First-principles data

Calculations on an unsupported (110) thin film of polar orthorhombic HfO2 (space group Pmn21) with a thickness of 5 metal-atom layers (H2O adsorbed on both surfaces at 4 per 47 Å² each, indexed to lattice parameters 3.4, 5.1 and 3.8 Å) with r2SCAN+rVV10 (remark: not checked against measurements) yield a cation layer 1 effective coordination number (layers numbered from the surface, mean of top and bottom) of 6.6, a cation layer 2 effective coordination number (layers numbered from the surface, mean of top and bottom) of 6.7 and a cation layer 3 effective coordination number (layers numbered from the surface, mean of top and bottom) of 6.7. Calculations on an unsupported (-101) nanosheet comprising 8 cationic layers of m-ZrO2 (P21/c) (-3% in-plane biaxial strain, unpassivated) with r2SCAN+rVV10 (remark: not checked against measurements) yield a cation layer 1 effective coordination number (layers numbered from the surface, mean of top and bottom) of 5.3, a cation layer 2 effective coordination number (layers numbered from the surface, mean of top and bottom) of 6.9, a cation layer 3 effective coordination number (layers numbered from the surface, mean of top and bottom) of 6.7 and a cation layer 4 effective coordination number (layers numbered from the surface, mean of top and bottom) of 6.8. Calculations on a free-standing (110) film of 6 cation layers cut from tetragonal (P42/nmc) Hf0.5Zr0.5O2 (indexed on a 3.6 × 3.6 × 5.2 Å cell, Hf and Zr in alternate planes, with 1 HCl taken up on each face per 26 Å² cell) with r2SCAN+rVV10 (remark: not checked against measurements; it may have no barrier to the lower form; only metastable) yield a cation layer 1 effective coordination number (layers numbered from the surface, mean of top and bottom) of 6.1, a cation layer 2 effective coordination number (layers numbered from the surface, mean of top and bottom) of 6.4 and a cation layer 3 effective coordination number (layers numbered from the surface, mean of top and bottom) of 6.7.